At the r2SCAN+U+rVV10 level, monoclinic Bi2FePdO6 (Pc) shows a site magnetic moment (max.) of 3.77 Bohr magnetons, a magnetic polarization J of 0.00 T and an energy advantage of parallel spin alignment over the best alternative arrangement of -86 meV per magnetic atom.
According to DFT-HSE06, Cs3Cd2VS6 (C2/c) has a computed bandgap of 1.98 eV.
According to DFT-r2SCAN, monoclinic GaRuO3 (P21/c) has a formation enthalpy of -1.49 eV atom⁻¹.
At the DFT-r2SCAN level, tetragonal Cu4Co5Se8 (P4/mmm) shows a formation enthalpy of -0.20 eV atom⁻¹.
According to r2SCAN+rVV10, cubic LiHgGa3Sb4 (P-43m) has a magnetic moment per atom of 0.00 μB per atom.
According to DFT-r2SCAN, orthorhombic ScIn2S4 (Imma) has an elastic shear modulus of 17 GPa and an E-modulus of 47 GPa.
According to DFT-HSE06, monoclinic NaYbScS3 (C2/m) has a computed direct band gap of 1.40 eV, a density of 4.46 g/cm3 and a decomposition energy ΔE_d (compound minus competing phases) of 36 meV/atom.
When LiMnO2 (Pmmn) is measured, the density is 4.2 g/cm³ (orthorhombic). At the r2SCANh level, o-lithium manganese(III) oxide shows a computed direct band gap of 2.86 eV and a density of 4.29 g/cm3.
At the DFT-r2SCAN level, the (1-22) face of triclinic Mn2Fe5 (P-1) shows an E_vac − E_F of 4.57 eV.
According to DFT-r2SCAN, hexagonal V3PtC2 (P63/mmc) has a density of 9.48 g/cm3, a decomposition energy ΔE_d (compound minus competing phases) of 44 meV/atom, a cohesive energy (E_coh) of 6.43 eV atom⁻¹ and a density of states at the Fermi level of 0.69 per eV per atom.
According to r2SCAN+U, triclinic SrMnO2(SO4) (P-1) has a magnetic moment per atom of 0.00 μB per atom.
According to DFT-r2SCAN, monoclinic GeSi2O2 (P2) has a formation enthalpy of -1.75 eV atom⁻¹.
According to the RPA on the spins' coupling (on r2SCAN+U's orbitals), orthorhombic Mn3AgAsTe2 (Imm2) has an E_AFM − E_FM (RPA) of -221 meV per magnetic atom.
At the r2SCAN+U level, monoclinic Ni2CoMoO6 (P2/c) shows a cell volume per atom of 10.9 A^3/atom.
According to DFT-r2SCAN, zeta-V2O5 (C2/m) (element: Li) has a mean lithium binding energy at interstitial sites of 3.81 eV, an average Li intercalation voltage of 3.81 V, a relative volume change on filling with lithium of -1.0 %, an incorporated Li content x (atoms/f.u.) of 0.33 and an energy of the Li-filled structure relative to competing phases of 8 meV/atom.
At the DFT-r2SCAN level, rhombohedral Ca7B2 (R-3) (remark: the magnetic order is undecided) shows a magnetic moment per atom of 0.13 μB per atom.
According to DFT-r2SCAN, hexagonal Zn3GaN3 (P-6m2) has a magnetic moment per atom of 0.00 μB per atom.
According to DFT-r2SCAN, Fe2AsSe3 (Pm) has a compression modulus of 116 GPa.
According to DFT-r2SCAN, Mn3CoGa2 (Cmmm) has an elastic shear modulus of 42 GPa and an E-modulus of 113 GPa.
At the DFT-r2SCAN level, the (12-30) surface of InNb6Te3Se5 (P-6) shows a surface energy σ of 0.75 J/m².
According to r2SCAN+rVV10, monoclinic ZrTaV2Se6 (P21) has a cell volume per atom of 20.7 A^3/atom.
At the DFT-r2SCAN level, monoclinic Ge2TaO6 (Pc) shows a cell volume per atom of 11.1 A^3/atom.
At the r2SCAN+rVV10 level, rhombohedral LiY2O2N (R3m) shows a formation enthalpy of -2.76 eV atom⁻¹.
At the DFT-r2SCAN level, monoclinic bismuth orthovanadate (P21/c) shows a computed direct band gap of 2.05 eV.